First-principles data

Formula	Case	Functional	Remark	Isotropic ²⁹Si hyperfine parameter A$_{iso}$ [MHz]	²⁹Si anisotropic hyperfine parameter b (with A∥ = a + 2b) [MHz]
Si-I	Ga–Fe defect pair (Ga$_\text{Si}$–Fe$_\text{i}$), charge 0, spin 3/2, about C3v symmetry, nucleus: Si with 4 Si at 2.35 to 2.39 Å and 1 Fe at 2.79 Å, 2.79 Å from the atom with the most spin, mean of 3 alike	r2SCAN on HSE06 geometries	the isotropic part lacks core polarization	-4.62	0.97